Computed values

Sc2NbB6 (P6/mmm); AM05; ΔEf -1.0 eV/atom